crystal, system, theory, remark, isotropic ¹⁷O hyperfine coupling [MHz], principal ¹⁷O hyperfine value (smallest in size) [MHz], principal ¹⁷O hyperfine value (middle in size) [MHz], principal ¹⁷O hyperfine value (largest in size) [MHz]
low-density a-InGaZnO4 model with ρ = 5.24 g·cm⁻³, "O atom (neighbours Zn at 1.90 Å (which has 4 O), In at 2.02 Å (4 O), In at 2.18 Å (6 O); 2.43 Å from the defect) at interstitial H (charge 0; as H on metal; nearest metals Zn at 1.8 Å, In at 2.4 Å, Zn at 2.6 Å, In at 2.7 Å and Zn at 2.8 Å)", HSE06 on r²SCAN geometries, a learned potential made the glass; the structure isn't a minimum in HSE06; this form is never the stable one in HSE06, -16.4, 13.2, 13.4, -75.8